Computed values

polar orthorhombic (Pca21) ZrO2 with Al on 3.12% of the cation sites and H on 1.56% of the anion sites, stress-free, one quasi-random Zr31AlO63H cell, single domain, axis 1 the long one and 3 along the polarization as counted from fluorite by DFT-LDA (remark: not checked against measurements) -> piezoelectric strain coefficient d33 -4.1 pm/V, piezoelectric strain coefficient d31 -0.8 pm/V, piezoelectric strain coefficient d32 -2.9 pm/V, piezoelectric strain coefficient d15 -2.1 pm/V, piezoelectric strain coefficient d24 9.3 pm/V, substrate-clamped piezoelectric response d33,f along c -5.37 pm/V